compound  space group  functional  bulk elastic modulus [GPa]
scandium indium telluride (ScInTe₂)  R3̄m, No. 166  PBEsol  38